Calculations on the aqueous species Sn(H3SiO4)(H2O)4⁺ (roughly square pyramidal, singlet, ligand bound by 1 O, protonated at O ×3; ligand, in any protonation state: silicate) with ωB97M-V/SMD//B3LYP-D4 with no outer waters yield an orbital energy of the HOMO of -9.800 eV, a lowest unoccupied molecular orbital (LUMO) energy (state may be diffuse) of 0.534 eV, a continuum solvation energy of -366.3 kJ mol⁻¹ and a molecular dipole moment referenced to the center of mass of 13.26 D.
With DFT-LDA, we obtain for wurtzite GaN with 2.08% Zn on the cation sublattice and 2.08% O on the anion sublattice (stress-free, one quasi-random Ga47ZnN47O cell, uniform polarization reversal through the layered hexagonal structure) (remark: the same calculation in r2SCAN+rVV10 missed its lab check; real films switch at far lower fields) a homogeneous-switching coercive field from the path's steepest slope, forward of 40.7 MV/cm and an intrinsic coercive field from the maximum slope of the switching path, backward of 40.7 MV/cm.
With optB88-vdW on rev-vdW-DF2 geometries, we obtain for an ordered monolayer of the carboxylic acid C7HF5O2 (R-COOH → RCOO* + ½ H2, R = pentafluorophenyl) on unmodified copper (111) (3.64 molecules per nm², 2 per cell) (remark: not checked against measurements; noisy by about 0.05 eV) a bare-surface work function Φ0 of 5.06 eV.
With HSE06 on r²SCAN geometries, we obtain for a Ga atom (bonded to 5 O; 3.76 Å from the defect) at an O vacancy (charge +2; the missing O was bonded to 2 Ga and 1 Zn; nearest metals Ga at 1.8 Å, Zn at 2.0 Å, Ga at 2.1 Å, Ga at 3.3 Å and Ga at 3.7 Å) in a-InGaZnO4 (low density, 5.53 g/cc) (remark: such values missed their lab check; a learned potential made the glass) a C_Q (e²qQ/h) of ⁷¹Ga of 18.4 MHz.
Calculations on a Ga atom (bonded to 4 O; to 5 O without the defect; 2.24 Å from the defect) at an O vacancy holding one H (charge -1; as H on metal; the missing O was bonded to 2 Ga and 2 Zn; nearest metals Ga at 1.8 Å, Ga at 2.2 Å, Zn at 2.4 Å, Zn at 2.6 Å and Zn at 2.9 Å) in In-Ga-Zn oxide (amorphous, 1:3:6 metal atomic ratio) with HSE06 on r²SCAN geometries (remark: such values missed their lab check; a learned potential made the glass; metals trap two of the electrons, and in HSE06 such forms are almost never as stable as charge +1) yield a C_Q (e²qQ/h) of ⁷¹Ga of 12.2 MHz.
Calculations on the fluorine–barium neutral-atom pair in isolation (lowest electronic state found, classical scattering by the repulsive part of the potential, by centre-of-mass energy) with scalar-relativistic LDA (remark: not checked against measurements) yield a transport cross section at 100 eV of 3.17 Å², a transport cross section at 300 eV of 2.00 Å², a transport cross section at 1000 eV of 0.996 Å² and a transport cross section at 3000 eV of 0.463 Å².
With r²SCAN+rVV10, we obtain for RuCp2 adsorbed on bare Si0.5Ge0.5(100), with buckled dimers (p(2×2)) (coverage 0.82 per nm², intact) (remark: partly dissociated, with a bond stretched by over 18%; one random arrangement of the alloy) an adsorbate charge state from Bader charge analysis (net charge, electron gain negative) of -0.59 e and a shift in the local vacuum level above the surface upon adsorption of -1.13 eV.
Calculations on a pair made of Cl on the C site and a Si vacancy in 4H-silicon carbide (P6_3mc, No. 186) (4H polytype, charge 0, spin 1/2, on the hexagonal site of C and the quasi-cubic site of Si, about C1 symmetry, nucleus: Si with 4 C at 1.84 to 1.90 Å, 1.84 Å from the atom with the most spin, the lower in isotropic coupling's size of 2 such) with HSE06 hybrid DFT (remark: the isotropic part lacks core polarization) yield a ²⁹Si A-tensor principal component of least magnitude of 26.3 MHz, an intermediate-magnitude principal value of the ²⁹Si hyperfine tensor of 28.9 MHz and a largest-magnitude principal value of the ²⁹Si hyperfine tensor of 31.2 MHz.
With LAK on r²SCAN geometries, we obtain for a Zn atom (bonded to 6 O; 3.29 Å from the defect) at an O vacancy (charge 0; the missing O was bonded to 1 In and 3 Zn; nearest metals Zn at 1.5 Å, Zn at 1.7 Å, Zn at 1.8 Å, In at 2.3 Å and Zn at 3.3 Å) in In-Ga-Zn oxide (amorphous, 1:1:4 metal atomic ratio) (remark: such values missed their lab check; a learned potential made the glass) a ⁶⁷Zn quadrupolar coupling constant C_Q of 14.4 MHz.
With r2SCAN meta-GGA, we obtain for an O atom (neighbours Zn at 2.02 Å (which has 4 O), Zn at 2.03 Å (4 O), In at 2.21 Å (6 O), In at 2.31 Å (5 O); 3.19 Å from the defect) at an O vacancy (charge +1; the missing O was bonded to 2 In and 2 Zn; nearest metals In at 2.0 Å, Zn at 2.0 Å, In at 2.5 Å, Zn at 2.7 Å and Zn at 3.1 Å) in In-Ga-Zn oxide (amorphous, 5:1:6 metal atomic ratio) (remark: a learned potential made the glass; it may ionize in a larger cell; this form is never the stable one in HSE06) a s contribution to the local spin moment in the PAW sphere of 0.006 electrons and an atomic p spin population (PAW sphere) of 0.030 electrons.
With r²SCAN+rVV10//rev-vdW-DF2, we obtain for the reaction H2* + F* → HF* + H* on Mo/Si-terminated tetragonal MoSi2(110) (remark: not checked against measurements) an energy change of the surface reaction, each species adsorbed on its own of 1.10 eV.
With harmonic transition-state theory on RPBE//rev-vdW-DF2, we obtain for the reaction Al(C2H5)3* → Al(C2H5)2* + C2H5* on Al/Ni-terminated NiAl(110) precovered with 3.2 C2H5 per nm² (0.94 nm² cell) (remark: the saddle has no imaginary mode on a rigid slab; may be too fast, as any rise to the separated fragments isn't counted; the reactant is unbound in this method, so this means little) a log10 k_fwd (s⁻¹) at 200 °C of 10.7, a log10 k_fwd (s⁻¹) at 300 °C of 11.0 and a log10 k_fwd (s⁻¹) at 400 °C of 11.2.